Al2Ga3InP6 (R3), neutral Al-site vacancy (site 1 of 2), 24-atom cell, from the pure elements | PET-OMat-S (machine-learned potential) | formation energy E_f: 4.8 eV
Pb4SSeTe2 (P-1), neutral S-on-Se antisite, 32-atom cell, from the pure elements | PET-OMAD-S (machine-learned potential) | formation energy E_f: 0.0 eV
Cd4SSeTe2 (P3m1), neutral Te-site vacancy (site 1 of 2), 32-atom cell, from the pure elements | PBE | formation energy E_f: 2.3 eV
gold(I) oxide (Pn-3m), neutral Au-site vacancy, 24-atom cell, Au-rich | PBEsol | formation energy E_f: -0.5 eV
ordered Hf0.125Zr0.875N (C2/m), neutral Zr-site vacancy (site 4 of 4), 32-atom cell, from the pure elements | PBE (remark: doubtful) | formation energy E_f: 2.4 eV
4H-zinc sulphide, neutral F interstitial, under +2.4% of biaxial strain in the (0001) plane, 32-atom cell, S-rich | SevenNet-0 (machine-learned potential) | formation energy E_f: -1.6 eV
ScMg4RbAs4 (P2/m), neutral Sc self-interstitial, 30-atom cell, from the pure elements | SevenNet-0 (machine-learned potential) | formation energy E_f: -1.1 eV
ordered Sn0.2Ge0.8 (C2/m), neutral Sn-on-Ge antisite (site 2 of 4), 30-atom cell, Ge-rich | PBE (remark: doubtful: it includes the strain energy of another functional's geometry) | formation energy E_f: 0.1 eV
HfSSe (P3m1), neutral Se-site vacancy, under +1.5% of biaxial strain in the (0001) plane, 27-atom cell, from the pure elements | PET-OMat-S (machine-learned potential) (remark: doubtful: it includes the strain energy of another functional's geometry) | formation energy E_f: 2.8 eV
GeSi4C (P3m1), neutral Ge vacancy, 24-atom cell, from the pure elements | revPBE (remark: doubtful: it includes the strain energy of another functional's geometry) | formation energy E_f: 3.1 eV
rock-salt LiCl (Fm-3m), neutral Cl vacancy, 32-atom cell, Li-rich | r2SCAN (remark: doubtful: it includes the strain energy of another functional's geometry) | formation energy E_f: 0.9 eV
IrRu3O8 (C2/m), neutral O-site vacancy (site 3 of 3), 24-atom cell, from the pure elements | PBE | formation energy E_f: 3.6 eV
PdSeS (P21/c), neutral Se-site vacancy, 24-atom cell, from the pure elements | PET-OMat-S (machine-learned potential) (remark: doubtful: it includes the strain energy of another functional's geometry) | formation energy E_f: 1.3 eV
Sn2Mg2As3 (R3m), neutral Mg-on-Sn antisite (6-fold site), 28-atom cell, from the pure elements | PBEsol (remark: doubtful: it includes the strain energy of another functional's geometry) | formation energy E_f: -0.7 eV
WMoP2Cl2 (P3m1), neutral P vacancy (next to 3 Mo), 24-atom cell, from the pure elements | LDA (remark: doubtful: it includes the strain energy of another functional's geometry) | formation energy E_f: 2.6 eV
ordered MoS0.5Se1.5 (P3m1), neutral S-on-Se antisite (site 1 of 3), 24-atom cell, from the pure elements | PBEsol (remark: doubtful: it includes the strain energy of another functional's geometry) | formation energy E_f: -0.4 eV
ordered Mg0.5Zn0.5O (P3m1), neutral Zn-site vacancy (site 1 of 3), 36-atom cell, from the pure elements | optB88-vdW (remark: doubtful: it includes the strain energy of another functional's geometry) | formation energy E_f: 6.3 eV
stishovite (SiO2) (P42/mnm), neutral O vacancy, 24-atom cell, Si-rich | SevenNet-l3i5 (machine-learned potential) | formation energy E_f: 2.4 eV
SnSi2 (P3m1), neutral Sn-site vacancy (site 2 of 4), 36-atom cell, Sn-rich | rSCAN (remark: doubtful: it includes the strain energy of another functional's geometry) | formation energy E_f: 2.8 eV
ordered Hg0.25Zn0.75S (P3m1), neutral S-site vacancy (site 6 of 8), 48-atom cell, from the pure elements | PBEsol | formation energy E_f: 3.7 eV
HgMgSeTe (P3m1), neutral Se-site vacancy, 36-atom cell, from the pure elements | SevenNet-0 (machine-learned potential) | formation energy E_f: 1.7 eV
LuRbS2 (R-3m), neutral S self-interstitial, 28-atom cell, from the pure elements | PBEsol (remark: doubtful: it includes the strain energy of another functional's geometry) | formation energy E_f: 1.2 eV
TaMoS4 (P-6m2), neutral S vacancy (next to 3 Ta), 24-atom cell, from the pure elements | LDA (remark: doubtful: it includes the strain energy of another functional's geometry) | formation energy E_f: 3.1 eV
AlIn2P3 (P-3m1), neutral P-site vacancy (next to 6 In), 24-atom cell, from the pure elements | RPBE (remark: doubtful: it includes the strain energy of another functional's geometry) | formation energy E_f: -0.3 eV
Mg3ZnF8 (Pmmm), neutral Mg vacancy (site 3 of 3), 36-atom cell, from the pure elements | PBE | formation energy E_f: 11.9 eV
ordered In0.4Ga0.6Sb (P1), neutral Sb-site vacancy (site 2 of 5), 30-atom cell, from the pure elements | r2SCAN+D3(BJ)-ATM (remark: doubtful: it includes the strain energy of another functional's geometry) | formation energy E_f: 2.3 eV
PbGe (F-43m), neutral Ge-site vacancy, 32-atom cell, Ge-rich | LDA | formation energy E_f: 1.0 eV
SnGe2Si3N8 (Pm), neutral N-site vacancy (site 1 of 8), 28-atom cell, from the pure elements | PET-OMat-S (machine-learned potential) | formation energy E_f: 3.1 eV
ordered PtGe0.375Si0.625 (Pm), neutral Si-site vacancy (site 1 of 4), 32-atom cell, from the pure elements | PBEsol (remark: doubtful: it includes the strain energy of another functional's geometry) | formation energy E_f: 1.8 eV
SnZnTi2 (Pmmm), neutral Ti-site vacancy, 32-atom cell, from the pure elements | PBEsol | formation energy E_f: 1.5 eV
ZnMg5O6 (Cmmm), neutral O-site vacancy (site 4 of 4), 24-atom cell, from the pure elements | LDA (remark: doubtful: it includes the strain energy of another functional's geometry) | formation energy E_f: 6.0 eV
TiNi2AuZn2 (P4mm), neutral B interstitial, 24-atom cell, from the pure elements | MACE-MPA-0 (machine-learned potential) | formation energy E_f: 0.5 eV